DFT results

According to PBEsol, α-SmB₃O₆ has an average distance from the Sm site to its 10 nearest neighbors of 2.568 Å.